Formula  System  Functional  Remark  q_Bader(Ag) [e]  Spin moment of the whole cell (N↑ − N↓) [μB]
one Ag interstitial in porous carbon-doped oxide (SiCOH) with a methyl-to-Si ratio of 2/3  charge state q = -1, lowest-energy site per supercell, averaged over supercells  DFT (r2SCAN)  the glass is a bond-switching model  0.05  0.0